Within r²SCAN+rVV10, a free-standing (011) slab of polar orthorhombic (Pca21) Hf0.5Zr0.5O2 with 8 cation layers ([001] polar axis, Hf and Zr on alternating atomic planes, coverage per 37 Å² of 2 OH⁻ (positive face) and 2 H⁺ (negative face)) (remark: not checked against measurements) is found to have an effective co-ordination number of cation layer 1, counting inwards from the face with positive bound polarisation charge of 5.5, an effective co-ordination number of cation layer 2, counting inwards from the face with positive bound polarisation charge of 6.5, an effective co-ordination number of cation layer 3, counting inwards from the face with positive bound polarisation charge of 6.6, an effective co-ordination number of cation layer 4, counting inwards from the face with positive bound polarisation charge of 6.9, an effective co-ordination number of cation layer 5, counting inwards from the face with positive bound polarisation charge of 7.0 and an effective co-ordination number of cation layer 6, counting inwards from the face with positive bound polarisation charge of 6.8.

a t-ZrO2 (110) slab in vacuum (P42/nmc, 6 cation layers) (3.6 × 3.6 × 5.2 Å cell setting, bare surfaces, lateral lattice parameters relaxed, areas from the unrelaxed slab) was studied in r²SCAN+rVV10 (remark: not checked against measurements), where its eff. coordination no., cation layer 1 from the surface, avg. of both faces equals 4.9, its eff. coordination no., cation layer 2 from the surface, avg. of both faces equals 6.55 and its eff. coordination no., cation layer 3 from the surface, avg. of both faces equals 6.9.

Within r²SCAN+rVV10, a self-supporting (112)-cut sheet of tetragonal anatase (I41/amd) TiO2 made up of 3 layers of cations (pristine surface) (remark: not checked against measurements) is found to have an eff. coordination no., cation layer 1 from the surface, avg. of both faces of 4.2 and an eff. coordination no., cation layer 2 from the surface, avg. of both faces of 5.9.

Within r²SCAN+rVV10, an M-phase (P21/c) HfO2 (111) film with 5 layers of metal ions and vacuum on both sides (exchange of one O for 2 F on both faces, 1 per face per 49 Å² cell) (remark: not checked against measurements) is found to have an eff. coordination no., cation layer 1 from the surface, avg. of both faces of 5.8, an eff. coordination no., cation layer 2 from the surface, avg. of both faces of 6.7 and an eff. coordination no., cation layer 3 from the surface, avg. of both faces of 6.7.

Within r²SCAN+rVV10, an unsupported 6-cation-layer slab model of the rutile (P42/mnm) GeO2 (101) surface (2 adsorbed H2O per face in a 2×1 cell (46 Å²)) (remark: not checked against measurements) is found to have an eff. coordination no., cation layer 1 from the surface, avg. of both faces of 5.3, an eff. coordination no., cation layer 2 from the surface, avg. of both faces of 6.0 and an eff. coordination no., cation layer 3 from the surface, avg. of both faces of 6.0.

Within r²SCAN+rVV10, a free-standing (110) film of 7 cation layers cut from zinc blende (F-43m) ZnO (indexed on a 4.5 × 4.5 × 4.5 Å cell, bare) (remark: not checked against measurements) is found to have an eff. coordination no., cation layer 1 from the surface, avg. of both faces of 2.9, an eff. coordination no., cation layer 2 from the surface, avg. of both faces of 4.0, an eff. coordination no., cation layer 3 from the surface, avg. of both faces of 4.0 and an eff. coordination no., cation layer 4 from the surface, avg. of both faces of 4.0.